Hg2SeTe (Pmn21), (100) surface, 6.7 Å film | mBEEF | calculated E<sub>g</sub>^dir 0.837 eV
trigonal Ta<sub>3</sub>V<sub>8</sub>Au (P3m1, no. 156), scandium-for-tantalum substitution (next to 3 Au, 1 Ta and 12 V), dopant: Sc, 16.7% | DFT (LDA) | DOS within ~0.4 eV of E<sub>F</sub> 1.072 states/eV per atom